[LAK] Ge2SiC [P-4m2, no. 115], Sb_{Ge}, 1 in 16: density of states within about 0.4 eV of the Fermi level = 0.107 states/eV per atom
[PBE0] Mg4SSeTe2 [Pm, no. 6], Br_{Se}, 1 in 4: calculated gap between filled and empty levels = 0.000 eV
[PBE] Zn2SnGeO6 [R3]: formation energy = -1.5 eV per atom
[LDA] Hf3Rh3Si2Ge [P-6, no. 174]: density of states within about 0.4 eV of the Fermi level = 0.586 states/eV per atom
[PBEsol] CrB-type molybdenum monoboride(001) surface, 4.6 Å film: surface energy = 3.8 J/m²
[HSE03] Ge5C3 [P-43m, no. 215]: calculated band gap = 0.0 eV
[r2SCAN] silicon(IV) oxide (SiO2) [Cc, no. 9], (010)-oriented surface, 4.4 Å film: surface energy = 0.7 J/m²; vs measured: SiO2 (phase not stated): mean surface energy 0.287 J/m² (surface free energy in vacuo)
[rVV10] SnGe3S2Se2 [Pm, no. 6]: formation energy = -0.4 eV per atom
[PBEsol+D3(BJ)] AlB3N4 [P-43m, no. 215] (remark: doubtful: it includes the strain energy of another functional's geometry): formation energy = -1.2 eV per atom
[SCAN] hcp cobalt metal [P6_3/mmc, no. 194]: magnetic moment = 1.7 μB per atom; vs measured: saturation moment per atom 1.7 μB (bulk)
[PBEsol] MnCoB4 [Pmm2], Ru substituting for Co, 1 in 4: density of states within about 0.4 eV of the Fermi level = 0.304 states/eV per atom
[PET-OMat-S (machine-learned potential)] PdNiSi2 [Pmn2_1, no. 31], In_{Si} (site 2 of 2), 1 in 16: substitution energy = 0.7 eV